{"formula": "La8Si5As", "sg": "I-4", "case": "neutral Si vacancy (site 1 of 2), 28-atom cell, from the pure elements", "xc": "DFT (r2SCAN)", "energy of formation [eV]": 2.34}
{"formula": "Sc8C3N", "sg": "R-3m", "case": "neutral C vacancy, 24-atom cell, from the pure elements", "xc": "DFT (PBEsol)", "energy of formation [eV]": 1.90}
{"formula": "PtRhY", "sg": "Imma", "case": "neutral rhodium antisite on the platinum site, 36-atom simulation cell, with respect to the elemental phases", "xc": "PET-OMat-S (machine-learned potential)", "energy of formation [eV]": 0.56}
{"formula": "Ba2In5Ga3", "sg": "P-4m2", "case": "neutral Ga interstitial, 30-atom cell, from the pure elements", "xc": "DFT (r2SCAN)", "energy of formation [eV]": 1.58}
{"formula": "WTi", "sg": "R3", "case": "neutral hydrogen interstitial, tungsten-rich, 32 atoms/cell", "xc": "hybrid DFT (HSE06)", "remark": "doubtful: it includes the strain energy of another functional's geometry", "energy of formation [eV]": -0.73}
{"formula": "In6Y2La", "sg": "P6/mmm", "case": "neutral yttrium antisite on the indium site, 27-atom simulation cell, with respect to the elemental phases", "xc": "DFT (r2SCAN)", "energy of formation [eV]": 0.60}
{"formula": "Cd2MgS2Te", "sg": "P3m1", "case": "neutral cadmium vacancy (next to 4 S), 24-atom simulation cell, with respect to the elemental phases", "xc": "hybrid DFT (HSE06)", "remark": "doubtful: it includes the strain energy of another functional's geometry", "energy of formation [eV]": 3.81}
{"formula": "BeNa2GeSe4", "sg": "I-4", "case": "neutral selenium antisite on the sodium site (site 2 of 2), 32-atom simulation cell, with respect to the elemental phases", "xc": "PET-OMat-S (machine-learned potential)", "energy of formation [eV]": 3.41}
{"formula": "osmium(IV) chloride", "sg": "Cmmm", "case": "neutral chlorine vacancy (2-fold site), osmium-rich, 30 atoms/cell", "xc": "HSE06+D3(BJ)", "remark": "doubtful: it includes the strain energy of another functional's geometry", "energy of formation [eV]": 2.35}
{"formula": "Zn4Mg2S5Se", "sg": "Cm", "case": "neutral sulfur vacancy (site 1 of 5), 36-atom simulation cell, with respect to the elemental phases", "xc": "MACE-MPA-0+D3(BJ) (machine-learned potential)", "energy of formation [eV]": 4.26}
{"formula": "GaAg2Ba4", "sg": "R-3m", "case": "neutral barium vacancy (13-fold site), 28-atom simulation cell, with respect to the elemental phases", "xc": "DFT (r2SCAN)", "energy of formation [eV]": 1.84}
{"formula": "Zr2O", "sg": "P312", "case": "neutral oxygen vacancy (site 1 of 5), zirconium-rich, 36 atoms/cell", "xc": "r2SCAN+D3(BJ)", "energy of formation [eV]": -0.35}